| formula | case | method | result |
|---|---|---|---|
| transition state for conversion of TiBr$_2$I$_2$ and HI into TiBrI$_3$ and HBr by homogeneous vapor-phase protonolysis | reaction path with 2S+1 = 1 | ωB97X-D3(BJ) | bond-forming H···Br distance 1.74 angstrom; MBO(H···Br) for the bond being formed 0.39 |
| the reactant complex of the gas-phase protolysis MoO2(OH)Br + H2O → MoO2(OH)2 + HBr | singlet | ωB97X-D3(BJ) | separation of the hydrogen and bromine atoms between which the reaction forms a bond 2.86 angstrom; hydrogen-bromine bond order from Mayer analysis for the bond that the reaction forms 0.00 |
| reactant complex (RC) for WBr5 + (CH3)3CNH2 → W((CH3)3CNH)Br4 + HBr (protolysis, gas phase) | 2S+1 = 2 | ωB97X-D3(BJ) | separation of the hydrogen and bromine atoms between which the reaction forms a bond 2.75 angstrom; hydrogen-bromine bond order from Mayer analysis for the bond that the reaction forms 0.00 |